When PdAu2Al6 (Immm, #71) is calculated with r2SCAN+SOC, the density of states within about 0.2 eV of the Fermi level is 0.319 states/eV per atom.
We ran rMS-RPBEl on a neutral P vacancy (V_P) (site 5 of 7) in Ga6Al2NP7 (Pm, #6) (32-atom host supercell) (remark: doubtful) and found that its calculated widest gap near the Fermi level is 0.468 eV.
We ran DFT (r2SCAN) on the (0001) Ta3W surface (R-3m, #166) (5.6-Å-thick slab) and found that its surface energy is 3.16 J/m2.
When K4Y2Sb2Se7I (P1) (middle pair) is calculated with PET-OMat-S (machine-learned potential), the interaction energy of the pair (negative for attraction) is 0.765 eV.
When a sheet of 1T-platinum diselenide (2-layer stack) is calculated with DFT-LDA, the electron affinity is 4.85 eV.
We ran DFT (PBEsol) on the (111) Y2FeGa6 surface (Fm-3m, #225) (4.9-Å-thick slab) and found that its density of states within about 0.2 eV of the Fermi level is 0.463 states/eV per atom and its largest spin moment on one atom is 1.994 μB.
When the (11-20) CsScS2 surface (R3m, #160) (13.4-Å-thick slab) is calculated with HISS, the electron affinity is 1.27 eV.
When Mn incorporated on the Hf sublattice (Mn_Hf) in HfPt3Pd4 (C2/m, #12) (1 out of 4) is calculated with HSE12, the density of states within about 0.4 eV of the Fermi level is 0.480 states/eV per atom, the spin polarisation near the Fermi level is -19.54 %, the net spin moment of the cell is 7.25 μB and the largest spin moment on one atom is 4.502 μB.
When Cd2SeTe (P3m1, #156) is calculated with DFT (r2SCAN), the lattice constant a is 4.487 Å and the lattice constant c is 7.339 Å.
When Na2Li2V4SeS7 (Cm, #8) is calculated with MACE-MPA-0 (machine-learned potential), the energy of mixing from NaLiV2S4 and NaLiV2Se4 in the P-3m1 structure is 5.625 meV/atom.
We ran HISS on a neutral Cu vacancy (V_Cu) in MgAuCu2 (P4/mmm, #123) (32-atom host supercell) and found that its density of states within about 0.4 eV of the Fermi level is 0.235 states/eV per atom.
When a neutral Se-on-Te antisite (Se_Te) in Hf2Se3Te (Pm, #6) (24-atom host supercell) is calculated with r2SCAN+rVV10, the calculated widest gap near the Fermi level is 0.414 eV and the calculated gap between filled and empty levels is 0.414 eV.
When C substituting for N in Ca8PN4 (F-43m) (25% C) is calculated with DFT (PBEsol) (remark: doubtful: the average over energy may be far from the value at the Fermi level itself, and can even change the other way), the density of states within about 0.4 eV of the Fermi level is 0.575 states/eV per atom.
When the (110) Mo2GeSi3 surface (P4mm, #99) (6.8-Å-thick slab) is calculated with DFT (PBEsol), the surface energy is 2.27 J/m2.
When the (110) surface of Co4Pt (I4/m) (4.0 Å film) is calculated with DFT (PBEsol), the work function is 4.30 eV.
We ran hybrid DFT (HSE06) on a neutral Ag-on-Au antisite (next to 3 Ag, 7 Au and 2 Pt) in PtAu4Ag (Cmc21) (36-atom cell, from the pure elements) (remark: doubtful: it includes the strain energy of another functional's geometry) and found that its formation energy is -0.08 eV.
We ran PET-OMat-S (machine-learned potential) on LaAu4 (I4/mmm) and found that its lowest optical phonon at the zone centre (negative if imaginary) is 20.60 cm⁻¹.
We ran r2SCAN+D3(BJ) on Ca incorporated on the Sb sublattice (Ca_Sb) in tetradymite-type Sb2SeTe2 (1 out of 14) and found that its lattice constant a is 4.189 Å, its lattice constant c is 30.61 Å, its mean distance from the doped site to its 6 nearest neighbours is 3.035 Å and its change in volume per atom is -0.294 %.
When the (101) surface of Ti2NbRu3 (P4/mmm) (8.7 Å film) is calculated with optB88-vdW, the calculated band gap is 0.00 eV.
When a (110) film of calcium stannate (CaSnO3) (thickness ≈ 12 Å, indices referred to the ordered cell, Ba substituted for the outermost Ca) is calculated with DFT (r2SCAN) (remark: doubtful: the cells may differ in a second way, such as a distortion that only some of them made, so their differences needn't come from the stated change), the ionization energy is 4.45 eV.
When Zn incorporated on the Al sublattice (Zn_Al) (next to 2 P and 2 Sb) in Ga6Al2P7Sb (P1, #1) (1 out of 4) is calculated with hybrid DFT (HSE06) (remark: doubtful), the substitution energy is 0.76 eV.
When LaCoSb2 (P4/nmm, #129) is calculated with DFT (PBEsol), the volume is 23.5 Å³/atom.
When V8Mo (I4/mmm, #139) is calculated with HLE17, the density of states within about 0.2 eV of the Fermi level is 1.731 states/eV per atom.
When MgAlGaO4 (Cm, #8) is calculated with DFT (r2SCAN), the mean distance from Al to its 4 nearest neighbours is 1.900 Å and the mean distance from Ga to its 4 nearest neighbours is 1.927 Å.